We ran r2SCAN+SOC on La2PTe (R-3m) and found that its electronic density of states near the Fermi level (within about 0.4 eV) is 0.418 states/eV per atom.
We ran HSE06 hybrid DFT on a neutral carbon vacancy in HfRu3C (Pm-3m) (periodic cell with 40 atoms) and found that its electronic density of states near the Fermi level (within about 0.4 eV) is 0.253 states/eV per atom.
We ran HSE06 hybrid DFT on a substitutional copper impurity at the cobalt site (8-fold site) in FeCo3Al2 (P4/mmm) (1 of 12 replaced) (remark: doubtful: the cells may be in different spin or electronic states, so their differences needn't come from the stated change) and found that its electronic density of states near the Fermi level (within about 0.4 eV) is 0.232 states/eV per atom, its spin polarisation in the vicinity of the Fermi level is 13.53 % and its total spin magnetic moment of the cell is 24.93 Bohr magnetons.
We ran r2SCAN meta-GGA on a substitutional tellurium impurity at the phosphorus site in Ti2PBi (P6_3/mmc) (1 of 8 replaced) and found that its substitutional energy is 1.92 eV.
We ran PBEsol+U on Cu2GeS2Te (Imm2) and found that its calculated direct gap E_g,dir is 0.696 eV.
We ran DFT (PBEsol) on Zn3Al2O6 (R3m) and found that its calculated largest energy gap near the Fermi level is 1.647 eV and its calculated highest occupied to lowest unoccupied eigenvalue gap is 1.647 eV.
When SrRh2Zn2 (I4/mmm) is calculated with HSE06 hybrid DFT, the electronic density of states near the Fermi level (within about 0.2 eV) is 0.318 states/eV per atom.
We ran HSE06 hybrid DFT on Sc2Zn2O5 (P-3m1) and found that its calculated direct gap E_g,dir is 4.315 eV.
We ran r2SCAN meta-GGA on the (11-20) surface of Ag3Cu2Al2 (R3m) (4.2 Å film) and found that its specific surface energy is 1.21 J/m^2.
We ran HSE06 hybrid DFT on the (100) surface of SrPdZnGa2 (I-4m2) (8.7 Å thick film) and found that its calculated band gap is 0.00 eV.
When a sheet of ZrSnS2Te2 (Pm) (number of layers: 1) is calculated with HSEsol (remark: doubtful), the work function Φ is 5.65 eV.
When BaPbTi2O6 (Amm2) is calculated with DFT (PBEsol), the calculated largest energy gap near the Fermi level is 1.768 eV and the calculated highest occupied to lowest unoccupied eigenvalue gap is 1.768 eV.
When the (110) surface of MgHfZrAg (P4mm) (6.7 Å thick film) is calculated with mTASK, the calculated band gap is 0.00 eV.
When the (100) surface of BeZnSn2As4 (I-42m) (8.7 Å thick film) is calculated with DFT (PBEsol) (remark: doubtful), the work function Φ is 4.45 eV.
When a substitutional mercury impurity at the aluminum site in Fe4CoAl2 (R-3m) (1 of 8 replaced) is calculated with DFT (PBEsol), the electronic density of states near the Fermi level (within about 0.4 eV) is 0.876 states/eV per atom, the spin polarisation in the vicinity of the Fermi level is -3.04 %, the total spin magnetic moment of the cell is 33.89 Bohr magnetons and the maximum local spin moment is 2.302 Bohr magnetons.
We ran r2SCAN+D3(BJ) on Cl substituting for S (site 2 of 4) in ZrMo3S8 (Imm2) (1 in 16) and found that its electronic density of states near the Fermi level (within about 0.4 eV) is 0.238 states/eV per atom.
We ran r2SCAN meta-GGA on the (010) surface of CdTe (Pnma) (9.5 Å thick film) and found that its specific surface energy is 0.20 J/m^2.
We ran DFT-LDA on a substitutional bismuth impurity at the polonium site in Cs2PoI6 (Fm-3m) (1 of 4 replaced) (remark: doubtful) and found that its total spin magnetic moment of the cell is 0.000 Bohr magnetons and its maximum local spin moment is 0.000 Bohr magnetons.
When a neutral C interstitial in Ti3PtC2 (P63/mmc) (48-atom cell) is calculated with r2SCAN+SOC, the electronic density of states near the Fermi level (within about 0.4 eV) is 0.469 states/eV per atom.
We ran HSE06 hybrid DFT on a neutral Y interstitial in YRhPt2 (P4/mmm) (32-atom cell) (remark: doubtful: the cell, or its vacuum, may be too small for this result) and found that its electronic density of states near the Fermi level (within about 0.4 eV) is 0.563 states/eV per atom.
We ran r2SCAN meta-GGA on a neutral platinum vacancy in Pt2NiGa (P4/mmm) (32-atom host supercell, chemical potentials taken from the elemental phases) and found that its E_f is 1.56 eV.
We ran DFT (PBEsol) on the (100) surface of Ag5Sn (Cmmm) (8.4 Å film) and found that its electronic density of states near the Fermi level (within about 0.2 eV) is 0.276 states/eV per atom.
We ran HSE06 hybrid DFT on ScMoB2 (Amm2) and found that its electronic density of states near the Fermi level (within about 0.4 eV) is 0.285 states/eV per atom.
We ran DFT (PBEsol) on Se substituting for Br (site 1 of 2) in Na2CaGeBr6 (R3) (1 in 18) and found that its calculated largest energy gap near the Fermi level is 2.708 eV and its calculated highest occupied to lowest unoccupied eigenvalue gap is 0.196 eV.